{"formula": "InGaZnO₄ in the amorphous state", "case": "nearest metal to an H on metal at interstitial H (charge -1)", "xc": "LAK ΔSCF on r2SCAN geometries", "remark": "not checked against measurements; a learned potential made the glass; without the cell's charged background, about 0.2 eV higher per unit of positive charge; some sites include a lasting rearrangement of the glass; most sites probably have a lower form", "lowest shift in Zn 2p core-electron binding energy (ΔCEBE) among 30 zinc sites, measured from the zinc mean in the defect-free film [eV]": -0.54, "Zn 2p chemical shift with respect to the average Zn 2p binding energy in the defect-free film, highest of 30 sites where that atom is zinc [eV]": 0.50, "Zn 2p core-level binding energy shift relative to the Zn average in the defect-free film, averaged over the 18 sites bonded to 3 O and 1 H [eV]": 0.00, "Zn 2p core-level binding energy shift relative to the Zn average in the defect-free film, averaged over the 12 sites bonded to 4 O and 1 H [eV]": -0.16}